DFT results

C5H5NO3SZn [P21/c, No. 14] by r2SCAN+rVV10 => electric field gradient (EFG) V_zz at nitrogen nuclei -6.29 ×10²¹ V/m², N-site field-gradient asymmetry parameter 0.14, size of the N NMR quadrupolar coupling C_Q 3.11 MHz, N NQR frequency ν_NQR (highest line) 2.44 MHz, electric field gradient (EFG) V_zz at zinc nuclei -2.68 ×10²¹ V/m², Zn-site field-gradient asymmetry parameter 0.41
FeRh2Pd [P4/mmm, No. 123] by DFT-r2SCAN => electric field gradient (EFG) V_zz at iron nuclei -0.95 ×10²¹ V/m², Fe-site field-gradient asymmetry parameter 0.50, electric field gradient (EFG) V_zz at rhodium nuclei 0.84 ×10²¹ V/m², Rh-site field-gradient asymmetry parameter 0.06, electric field gradient (EFG) V_zz at palladium nuclei 2.18 ×10²¹ V/m², Pd-site field-gradient asymmetry parameter 0.24